Calculated properties

With DFT-r2SCAN, we obtain for K2Li4AsP in Pmm2, #25 an energy above hull of 5 meV/atom, a cohesive energy of 2.47 eV/atom and a density of 1.96 g/cm³.